DFT results

At the PBEsol+DMFT level, hexagonal In<sub>3</sub>AgIrTi<sub>3</sub> (space group P-6, No. 174) shows a largest local d moment surviving at long times in the paramagnet of 0.234 Bohr magnetons, a largest instantaneous d-electron local moment of 1.648 Bohr magnetons and a ratio of the quasiparticle effective mass to the band mass of 1.202.
At the SevenNet-l3i5 (machine-learned potential) level, rhombohedral ScSbNi<sub>2</sub>O<sub>6</sub> (space group R3, No. 146) (biaxially strained by -0.5% in the (11-20) plane) (remark: not the ground state) shows an energy relative to the unstrained structure of 0.460 meV atom⁻¹ and a direction-averaged in-plane stress σ<sub>ip</sub> (positive for tension) of -1.322 GPa.
At the TM level, SnGe2SiO8 (space group Immm) shows an electron effective mass of 0.25 m_e.
According to DFT (LDA), orthorhombic NiYB<sub>2</sub> (space group Amm2, No. 38) (+2.25% strain applied along the [100] axis) has a lowest optical-branch frequency at the BZ center (negative for an imaginary mode) of 142.7 cm-1.
According to PET-OMat-S (machine-learned potential), hexagonal AuCaB (space group P-6m2, No. 187) has a formation energy per atom of -0.14 eV/atom.
According to HISS, trigonal AlB<sub>2</sub>As<sub>2</sub>Sb (space group P3m1, No. 156) has a theoretical bandgap energy of 1.29 eV.
At the DFT-PBEsol level, InGaSe2 (space group R-3m) shows a formation energy per atom of -0.41 eV/atom.
According to hybrid DFT (HSE06), tetragonal Au<sub>2</sub>ReTi<sub>3</sub> (space group P4/mmm, No. 123) has a net magnetic moment μ of 0.13 Bohr magnetons per atom.